[r2SCAN+rVV10] monoclinic CuO2F2 (space group No. 12): incompressibility = 23 GPa
[r2SCAN+U] Tl5Ce2F12 (space group C2/m): mean atomic volume = 19.8 Å3/atom
[r2SCAN+U] Cu2Pd3O8 (space group C2/m): maximum integrated spin magnetization within an atomic sphere = 0.69 Bohr magnetons
[DFT (r2SCAN)] tetragonal In11PtLa3 (space group No. 123): elastic stiffness C11 = 110 GPa, elastic stiffness C12 = 36.2 GPa, elastic stiffness C13 = 39.7 GPa, elastic stiffness C33 = 105 GPa, elastic stiffness C44 = 31.6 GPa, elastic stiffness C66 = 33.2 GPa
[DFT (r2SCAN)] hexagonal SnCaLi (space group No. 187): unscreened plasma energy of the conduction electrons = 2.52 eV, minimum unscreened ħω_p over polarizations = 2.41 eV, lowest-energy plasmon = 12.12 eV, solar absorptance of an opaque sample = 57 %, daylight transmittance of a 10 nm film = 24 %, hyperbolic spectral bandwidth Δ(ħω) = 0.00 eV
[r2SCAN shifted to the HSE06 gap] monoclinic WGd2O6 (space group No. 15): refractive index for 589 nm light polarised parallel to the b-axis = 2.10, refractive index at 589 nm nearly normal to the ab plane = 2.14, refractive index at 589 nm for light polarized at 7° to a = 2.19
[DFT (r2SCAN)] tetragonal CuCo2Ta (space group No. 123): ωp = 2.08 eV, vF,rms = 4.16 ×10⁵ m/s, bulk resistivity × electron mean free path = 51.9 ×10⁻¹⁶ Ω m², minimum plasma energy ħω_p = 1.94 eV, Drude plasma energy (maximum over directions) = 2.34 eV, ρλ along the most favorable axis = 40.9 ×10⁻¹⁶ Ω m²
[DFT (r2SCAN)] tetragonal Bi2Pd2HfMg (space group No. 122): ε″ (interband, 0.5 eV) = 16, ε″ (interband, 0.75 eV) = 13, ε″ (interband, 1 eV) = 12, ε″ (interband, 1.25 eV) = 14, ε″ (interband, 1.5 eV) = 16, ε″ (interband, 2 eV) = 18
[r2SCAN+U] metastrengite (FePO4·2H2O): average iron spin moment with its induced spin polarisation included = 5 Bohr magnetons
[DFT (r2SCAN)] monoclinic Ta4BS5 (space group No. 12): shear modulus = 65.5 GPa, elastic modulus (E) = 159 GPa, ν = 0.22, ρ = 8.46 g/cm^3, bulk modulus of elasticity = 90.4 GPa, universal elastic anisotropy (AU) = 0.54
[r2SCAN+rVV10] monoclinic C14H22O4 (space group No. 4): average QTAIM charge of C = 0.28 e, average QTAIM charge of H = 0.02 e, average QTAIM charge of O = -1.11 e
[r2SCAN+rVV10 shifted to the HSE06 gap] ZnS2O6·6H2O (space group P-1): principal index of refraction at λ = 589 nm with vibration direction 37° from c = 1.51, real part of the refractive index at 589 nm with the electric field 37° off the b axis = 1.52, real part of the refractive index at 589 nm with the electric field 53° off the b axis = 1.54